DFT results

monoclinic HfO2(001) on amorphous SiO2, Si atom (bonded to 4 O at 1.57 to 1.88 Å; 1.7 Å from the defect's centre; 3.8 Å into the amorphous SiO2 from the interface) at an O vacancy (charge +2; 4.6 Å into the amorphous SiO2 from the interface) in a stack / PBEsol ΔSCF on HSE06 geometries (remark: atoms' shifts narrowly missed their lab check; one small model of the interface; a final state kept from drawing electrons into an empty level; the frozen core made Si's shifts 12% too large in test molecules) / final-state shift ΔEFS(Si 2p) vs. the mean line inside a-SiO₂ without the defect -0.27 eV